Simulation summary

Within HSE06 on r²SCAN+rVV10 geometries, Ce-substituted Pbca HfO2 (antipolar orthorhombic), Ce/(all cations) = 3.12% (stress-free, one quasi-random Hf31CeO64 cell) (remark: not checked against measurements) is found to have a calculated bandgap (counting any defect levels) of 4.17 eV.